Computed values

compound	space group	case	method	remark	isotropic average of the dilute-limit defect resistivity per at.% [μΩ cm per at.%]
Al₃V	I4/mmm, #139	vanadium-on-Al antisite, Al sublattice 4d, Strukturbericht D0_22	PBEsol + defect scattering theory	not checked against measurements; only the initial slope, as a whole at.% may add far less; may not be converged with the cell's size; it's magnetic in only some functionals	92.1